Computed values

Calculations on gaseous SCl2⁻ (doublet, anion of: sulfur dichloride) with ωB97X-D3(BJ) yield a shortest S–Cl bond length (central atom to ligand) of 2.261 Å, a longest S(center)–Cl(ligand) distance of 2.273 Å and a Cl–S–Cl valence angle of 151 °.